{"formula": "MnCo2Pt", "sg": "P4/mmm", "xc": "HISS", "magnetic moment [Bohr magnetons per atom]": 2.1}
{"formula": "L12 CrPt3", "case": "(001)-plane biaxial strain: -0.75%", "observed": "unstrained CrPt3 (Cu3Au type, Pm-3m): saturation moment per atom 0.545 μB (0 K, ordered state)", "xc": "LAK", "magnetic moment [Bohr magnetons per atom]": 0.8}